Simulation summary

Compound & Symmetry & Case & Method & Remark & Surface energy σ [J/m2] \\
\hline
RuSe2 (ruthenium diselenide) & Pnnm, orthorhombic & (100) surface plane, 7.4 Å film & GGA-PBEsol & doubtful: it includes the strain energy of another functional's geometry & 1.78 \\
NiFe (110) surface & P4/mmm, tetragonal & 3.4 Å film & SevenNet-l3i5 (machine-learned potential) & - & 1.57 \\
Ga2CS & R3m & (11-20) surface, 5.3 Å film & PET-MAD-S 1.6 (machine-learned potential) & - & 1.22 \\
BeZnO2 (11-20) surface & P3m1, trigonal & 7.4 Å film & rSCAN & doubtful: it includes the strain energy of another functional's geometry & 0.75 \\